Calculated properties

Crystal	Symmetry	System	Method	Remark	Result
bixbyite In2O3	Ia-3	tellurium-on-oxygen substitution, charge +1, spin 1/2, about C1 symmetry, nucleus: O with 4 In at 2.17 to 2.26 Å, 3.51 Å from the atom with the most spin	r2SCAN on HSE06 geometries	this charge is never the stable one; in a test radical the isotropic part was over 25% off the all-electron value	¹⁷O isotropic hyperfine coupling constant -32.6 MHz; uniaxial hyperfine constant b of the oxygen-17 nucleus (A∥ = a + 2b) -5.76 MHz
gaseous InF3(NCMe)	-	name: (acetonitrile)trifluoroindium	binary-encounter-Bethe (BEB) theory on G0W0 levels//ωB97X-D3(BJ)	not checked against measurements	electron-impact TICS at 200 eV 12.1 Å²; electron-impact TICS at 500 eV 7.81 Å²; electron-impact TICS at 1000 eV 4.94 Å²
amorphous Ga2O3	-	Ga atom (neighbours O at 1.79, 1.86, 1.90 and 1.91 Å; nearest metal Ga at 3.10 Å; 6.5 Å from the defect) at an O vacancy holding one H (charge 0; as H on metal; the missing O was bonded to 3 Ga; nearest metals Ga at 1.5 Å, Ga at 2.0 Å, Ga at 3.0 Å, Ga at 3.2 Å and Ga at 3.3 Å)	r2SCAN	not checked against measurements; a learned potential made the glass; this method's Ga and In couplings were 30 to 70% too small in two measured radicals; the isotropic part lacks core polarization; this form is never the stable one in HSE06	isotropic average Tr(A)/3 of the ⁶⁹Ga hyperfine tensor 201 MHz; smallest-magnitude ⁶⁹Ga A-tensor principal value 194 MHz; gallium-69 principal hyperfine parameter A of intermediate magnitude 195 MHz; largest-magnitude principal value of the ⁶⁹Ga hyperfine tensor 214 MHz
O-vacancy defect near the interface of an amorphous Al2O3 film on amorphous InGa3Zn2O8	-	depth in a-Al2O3 = 2.0 Å, relative to interface 1	TASK	one site in one model; one charge is only metastable; the defect moves or rebonds away from this site; an unsure charge correction; a lower structure may be missing; the same calculation in HSE06 missed its lab check	thermodynamic charge-state transition energy (+2/+1) measured from the valence band top of amorphous InGa3Zn2O8 3.90 eV; thermodynamic charge-state transition energy (+2/0) measured from the valence band top of amorphous InGa3Zn2O8 2.84 eV
ZrCp(NMe2)3 adsorbed on a free monolayer of MoS2, with one top S in 16 missing	-	coverage 0.72 per nm², intact	RPBE-D3//r2SCAN+rVV10	not checked against measurements; the gap nearly closes, so it's sensitive to the cell and method	Ead (negative values indicate attraction to the surface) -0.95 eV
monoclinic ZrO2	P21/c	Mg on Zr's site next to Ta on Zr's site, in its lowest form at each charge	r2SCAN	not checked against measurements	relaxation volume (charge state -1, electron reservoir at the VBM) -2.9 Å^3; relaxation volume ΔV_rel of the -1 charge state, Fermi energy at the conduction band edge -3.0 Å^3; strain derivative of the defect formation energy, dE_f/dε, for biaxial tension in the (001) plane, q = -1, EF at the VBM 86 meV/%; strain derivative of the defect formation energy under uniaxial tension along [100], charge state -1, Fermi level at the VBM -19 meV/%
indium gallium oxide (amorphous, 2 In per 1 Ga)	-	Ga atom (bonded to 4 O; 2.15 Å from the defect) at an O vacancy with one H 2.6 Å away (charge -1; as H on metal; the missing O was bonded to 2 In and 1 Ga; the metals nearest to the vacant site are In at 1.4 Å, In at 1.9 Å, Ga at 2.2 Å, In at 3.4 Å and In at 3.4 Å)	r2SCAN	not checked against measurements; a learned potential made the glass; metals trap two of the electrons, and in HSE06 such forms are almost never as stable as charge +1; without the cell's charged background, about 0.2 eV higher per unit of positive charge; with the core hole its sign may differ	Ga 1s binding energy shift in the initial-state approximation, relative to the Ga mean in the pristine film -0.03 eV; defect-induced initial-state shift in the Ga 1s binding energy of the same atom 0.32 eV
Ru(CH2CHCHCH2)(CO)2* → Ru(CO)2* + CH2CHCHCH2* on Ru(0001)	-	-	harmonic transition-state theory on RPBE//rev-vdW-DF2	a ligand is bound by another atom than usual; the saddle has no imaginary mode on a rigid slab	log10 of the reverse reaction rate per site in s⁻¹ at unit coverages and 300 °C 9.2